amorphous InGaZnO4 of low density (5.24 g/cm³), In atom (with a share of the trapped electrons; neighbours O at 2.15, 2.18, 2.31 and 2.35 Å; nearest metal Zn at 2.64 Å; 2.8 Å from the defect) at interstitial H (charge -1; as a hydroxyl; nearest metals Ga at 2.5 Å, In at 2.8 Å, Zn at 3.1 Å, Ga at 3.2 Å and Zn at 5.4 Å) | r²SCAN (remark: not checked against measurements; a learned potential made the glass; it may ionize in a larger cell; metals trap two of the electrons, and in HSE06 such forms are almost never as stable as charge +1; includes a lasting rearrangement of the glass; without the cell's charged background, about 0.2 eV higher per unit of positive charge; with the core hole its sign may differ) | initial-state In 1s binding-energy shift (relative to its element's mean in the defect-free film) 0.08 eV | initial-state In 1s binding-energy shift (relative to the same atom without the defect) -0.77 eV